Calculated properties

Ba4BiSbO8 in Cmmm was studied in r2SCAN meta-GGA, where its Bader volume averaged over Ba sites equals 24.9 Å³, its Bader volume averaged over Bi sites equals 15.9 Å³, its Bader volume averaged over Sb sites equals 9.0 Å³ and its Bader volume averaged over O sites equals 15.4 Å³.

Zr₂NiGa₃ in Cm, No. 8 was studied in r2SCAN meta-GGA, where its Bader volume averaged over Zr sites equals 15.2 Å³, its Bader volume averaged over Ni sites equals 15.9 Å³ and its Bader volume averaged over Ga sites equals 17.7 Å³.